First-principles data

DFT (r2SCAN) predicts that Mg3Pd2CuIn3 in P-62m has an unscreened free-carrier plasma energy ħω_p of 5.80 eV, a lowest bare plasma energy over all polarisations of 5.69 eV, a lowest plasmon energy ħω_pl of 12.23 eV, a localised surface plasmon Q factor (−ε_1/ε_2) for 633 nm light of 1.3, a solar absorptance of an opaque sample of 26 % and a T_vis of a 10 nm film of 30 %. DFT (r2SCAN) predicts that perovskite TcCaO3 has an average Bader charge of Ca of 1.60 e, an average Bader charge of Tc of 2.09 e and an average Bader charge of O of -1.23 e. r2SCAN+rVV10 gives C16H12I2 in #166 a K_0 of 12 GPa. r2SCAN+rVV10 gives C12H14N2O2 in #2 a conduction-band effective mass of 13.00 m0. DFT (r2SCAN) predicts that PbMgCa in #62 has an abs. cross section per particle volume (small sphere in water, 400–700 nm) of 9.3 μm²/μm³ and an abs. cross section per particle volume (small sphere in water, 700–1350 nm) of 1.2 μm²/μm³. r2SCAN+rVV10 shifted to the HSE06 gap gives C11H10Cu2I2N2S in #2 a long-wavelength refractive index of 1.98, an optical permittivity ε_opt of 3.91, a refractive index at a wavelength of 589 nm of 2.08, a Δn (long-wavelength limit) of 0.307, a refractive-index anisotropy at 589 nm of 0.407 and a ν_d of 9.7. r2SCAN+U shifted to the HSE06 gap gives Mn3Fe2W(PO4)6 in P1 a calculated absorption onset energy minus bandgap of 0.00 eV, a threshold energy for direct absorption of 10 per micrometer of 1.72 eV, a direct optical absorption coefficient α at λ = 589 nm of 4.1 per μm and a theoretical maximum power conversion efficiency of a 0.5 μm thick solar cell from direct absorption of 29.5 %. r2SCAN+U predicts that litidionite (CuNaKSi4O10) has an average QTAIM atomic volume of K of 19.6 Å3, an average QTAIM atomic volume of Na of 9.2 Å3, an average QTAIM atomic volume of Cu of 11.3 Å3, an average QTAIM atomic volume of Si of 2.8 Å3 and an average QTAIM atomic volume of O of 17.2 Å3. DFT (r2SCAN) predicts that Zr5ScN6 in #12 has an average Bader charge of Sc of 1.79 e, an average Bader charge of Zr of 2.00 e and an average Bader charge of N of -1.97 e. DFT (r2SCAN) predicts that Ga2Pd2ScBa in #164 has an interband ε_2 at 3 eV of 8.4 and an interband ε_2 at 5 eV of 6.1. hybrid DFT (HSE06) predicts that CrCoTe6 in #148 has a calculated E_gap of 0.0 eV. DFT (r2SCAN) predicts that SrIr2GeAs in I4mm has a K_0 of 80 GPa. DFT (r2SCAN) predicts that Ru2Rh in Cm has an average Bader charge of Ru of 0.07 e and an average Bader charge of Rh of -0.15 e. DFT (r2SCAN) gives C14 Laves phase Os2Gd a spontaneous magnetization of 1.43 T and a Fermi-level spin polarization of 14 %. In experiments on it, the saturation moment per atom is 2.24 μB. DFT (r2SCAN) predicts that Cu3LaSe3 in #162 has a conduction-band effective mass of 0.92 m0. DFT (r2SCAN) gives MoCaB4 in #191 a Ca 3d partial density of states at the Fermi level per eV per Ca atom of 0.15, a Mo 4d partial density of states at the Fermi level per eV per Mo atom of 0.54 and a B 2p partial density of states at the Fermi level per eV per B atom of 0.10. DFT (r2SCAN) gives Au2Ag in #164 a V_zz(Ag) of 2.34 ×10²¹ V/m² and an Ag quadrupolar asymmetry parameter η_Q of 0.00. r2SCAN+rVV10 shifted to the HSE06 gap gives BeTl3Cl5 in #140 an ordinary index n_o at 589 nm (E ⊥ c) of 2.09 and a refractive index n in the crystallographic c direction at λ = 589 nm of 2.06. r2SCAN+rVV10 predicts that OsCs2Cl2F4 in #69 has a density-of-states mass of conduction electrons of 15 m0, an effective density of states in the conduction band at room temperature of 1.5e+21 per cm³, a ΔE to next CB (same spin) of 0.30 eV, an effective mass of holes of 5.1 m0, a m_h* (DOS) of 5.5 m0 and a N_v at room temperature of 3.2e+20 per cm³. r2SCAN+rVV10 gives BiIn2AlS6 in C2/c a volume of 25 Å3/atom. DFT (r2SCAN) predicts that CuVNb6 in #139 has a 11 component of the elastic stiffness tensor in Voigt notation of 238 GPa, a 12 component of the elastic stiffness tensor in Voigt notation of 133 GPa, a 13 component of the elastic stiffness tensor in Voigt notation of 132 GPa, a 33 component of the elastic stiffness tensor in Voigt notation of 252 GPa, a 44 component of the elastic stiffness tensor in Voigt notation of 32.4 GPa and a 66 component of the elastic stiffness tensor in Voigt notation of 34.1 GPa. DFT (r2SCAN) predicts that In3Ni2Sc3 in #189 has a Sc 3d partial density of states at the Fermi level per eV per Sc atom of 0.70, a Ni 3d partial density of states at the Fermi level per eV per Ni atom of 0.27, an In 5s partial density of states at the Fermi level per eV per In atom of 0.026 and an In 5p partial density of states at the Fermi level per eV per In atom of 0.37. r2SCAN+rVV10 shifted to the HSE06 gap gives C4H20N4O6P2Zn in #14 a principal refractive index at 589 nm (24° from a) of 1.62, a real part of the refractive index for E ∥ b at 589 nm of 1.65 and a 589 nm refractive index for polarization 23° off the c-axis of 1.65. r2SCAN+U shifted to the HSE06 gap predicts that Fe3Cs4F10 in #64 has a long-wavelength refractive index of 1.54, an optical permittivity ε_opt of 2.37, a refractive index at a wavelength of 589 nm of 1.55, a Δn (long-wavelength limit) of 0.002, a refractive-index anisotropy at 589 nm of 0.003 and a ν_d of 63. DFT (r2SCAN) gives Ag2UO10P2 in #12 an average QTAIM atomic volume of Ag of 16.2 Å3, an average QTAIM atomic volume of U of 15.5 Å3, an average QTAIM atomic volume of P of 2.9 Å3 and an average QTAIM atomic volume of O of 16.1 Å3. DFT (r2SCAN) predicts that Ni2Eu2Si in #71 has a net magnetization of 2.8 μB/atom. DFT (r2SCAN) gives Cu3O6P in #36 a P–O nearest-neighbor distance of 1.53 Å and a Cu–O nearest-neighbor distance of 1.81 Å. DFT (r2SCAN) predicts that ZnSc3N in #221 has a reflectance at 450 nm of 49 %, a reflectance at 550 nm of 50 %, a reflectance at 633 nm of 49 % and a reflectance at 650 nm of 48 %. DFT (r2SCAN) gives Cu7Ca3Si4 in #12 an average QTAIM atomic volume of Ca of 13.5 Å3, an average QTAIM atomic volume of Cu of 15.6 Å3 and an average QTAIM atomic volume of Si of 20.1 Å3. r2SCAN+U predicts that ULaO4 in #166 has a net magnetization of 0.0 μB/atom. hybrid DFT (HSE06) gives V6O7F5 in #5 a largest absolute integrated magnetization in any V atomic sphere of 1.50 Bohr magnetons. r2SCAN shifted to the HSE06 gap predicts that IrAuS2 in #194 has an ordinary index n_o at 589 nm (E ⊥ c) of 3.39 and a refractive index n in the crystallographic c direction at λ = 589 nm of 3.83.